First-principles data

the aqueous oxidation of the Ge-Ge bond of Ge(SiH3)2(OH)-GeH3 (a cluster model of SiGe) by H2O2, 3 further explicit waters, etchant at 1 mol/L, one-step oxidation
functional: ωB97M-V/SMD//B3LYP-D4
remark: this method missed its lab check
Gibbs energy of the transition state relative to the separated reactants (2 Ge-O bonds form, Ge-Ge breaks and O-O breaks, 25 °C): 149.0 kJ mol⁻¹

gas-phase electron-impact dissociative ionization Fe(CO)(NO)2 + e⁻ → NO⁺ + Fe(CO)(NO) + 2e⁻
functional: CCSD(T)//ωB97X-D3(BJ)
remark: not checked against measurements
0 K thermochemical threshold energy: 11.19 eV

Cu replacing Si at the (103)[010] STGB in C11b MoSi2, 1 solute atom per 0.99 nm²
functional: RPBE
remark: not checked against measurements
energy of the solute at its most stable segregation site minus that on a substitutional site in bulk MoSi2: -0.99 eV

wurtzite ZnO with Al on 4.17% of the cation sites and compensating vacancies on 2.08% of the cation sites, stress-free, one quasi-random Zn45Al2O48 cell
functional: r2SCAN+rVV10
a lattice parameter: 3.218 Å
c: 5.180 Å

Pt [Fm-3m], B step (close-packed, with a triangular microfacet) on the (111) surface, unreconstructed, one layer high, from the vicinal (331) surface with terraces 5.6 Å wide, for the Pt atom with 9 neighbours within 3.32 Å
functional: GGA-PBEsol
outward relaxation perpendicular to the vicinal surface relative to the bulk-terminated position: 0.03 Å
average bond length change relative to bulk: -0.9 %
centroid of the occupied d-projected DOS with respect to E_F: -2.83 eV

monoclinic HfO2, (Ba_{Hf} + V_{O}) complex, 3-fold Hf-coordinated O site, mean distance 2.08 Å, total magnetic moment 1 μB for q = +1 and 0 μB for q = 0
functional: HISS
remark: one charge is never the lowest (negative U); such values missed their lab check
energy released on relaxing charge state +1 from the equilibrium geometry of charge state 0 to its own: 1.31 eV
Huang–Rhys factor in charge state +1, starting from the geometry of charge state 0: 36
effective vibrational energy ħΩ of the charge +1 state along the +1/0 configuration coordinate: 32 meV
energy released on relaxing charge state 0 from the equilibrium geometry of charge state +1 to its own: 1.47 eV
Huang–Rhys factor in charge state 0, starting from the geometry of charge state +1: 38
effective vibrational energy ħΩ of the charge 0 state along the +1/0 configuration coordinate: 34 meV

GaN(11-20) surface without adsorbates, reaction Mg(C5H5)2(g) → MgC5H5* + C5H5* (dissociative adsorption; MgC5H5 goes to the Ga atom and C5H5 to the N atom) at two top atoms that face each other across a trough (bare Ga and bare N), lateral cell area of 1.14 nm²
functional: RPBE//r2SCAN+rVV10
remark: not checked against measurements
adsorption energy of the reactant before it reacts (negative values mean binding): 0.03 eV

non-crystalline In–Ga–Zn oxide with [In]:[Ga]:[Zn] = 2:3:1, O atom (bonded to 2 In and 1 Zn; 2.57 Å from the defect) at interstitial H (charge -1; as H on metal; nearest metals Ga at 1.7 Å, Zn at 1.8 Å, Ga at 2.7 Å, Ga at 3.1 Å and In at 3.2 Å)
functional: r²SCAN
remark: not checked against measurements; a learned potential made the glass; usually not the lowest form at this charge; without the cell's charged background, about 0.2 eV higher per unit of positive charge; with the core hole its sign may differ
initial-state chemical shift of the O 1s binding energy from its mean in the defect-free film: -0.43 eV
change in the atom's initial-state O 1s binding energy on introducing the defect: -0.14 eV